DFT results

r²SCAN gives Pd substituting for Co (next to 8 Co and 4 Fe) in FeCo2Ni2 (I4mm) (1 in 18) a N(E) within ~0.4 eV of E$_{F}$ of 0.849 states/eV per atom, an electron spin polarization in an energy window around E$_{F}$ of -66.49 %, a cell spin magnetic moment of 68.52 μB and a max. atomic spin moment m$_{s}$ of 2.961 μB.

HSE06 predicts that neutral antisite W on the Ru sublattice (W$_\text{Ru}$) in Co$_{2}$RuW (P4/mmm, no. 123) (32-atom supercell) has a N(E) within ~0.4 eV of E$_{F}$ of 0.372 states/eV per atom.

PBEsol gives a Sn dopant on a Ga site (Sn$_\text{Ga}$) in GaLaPd$_{4}$ (Cmmm, no. 65) (x_Sn = 25%) a N(E) within ~0.4 eV of E$_{F}$ of 0.384 states/eV per atom.

rev-vdW-DF2 gives Mg2Sc6C (Fm-3m) a N(E) within ~0.4 eV of E$_{F}$ of 1.188 states/eV per atom.